| Compound | System | Theory | Remark | Apparent reaction barrier measured from the isolated neutral dangling bond and gaseous H2O [eV] |
|---|---|---|---|---|
| a Si dangling bond (backed by two Si and one O) near the interface of HfSiO4 on Si(001) | 0.7 Å into the Si from interface 1, the upper (001) face of Si against HfSiO4, total charge 0, reaction: Si• + H2O → Si-OH + H | RPBE | one path at one site in one model; the released atom ends up bonded, not free; more than one step, with one saddle converged; not checked against measurements | 0.80 |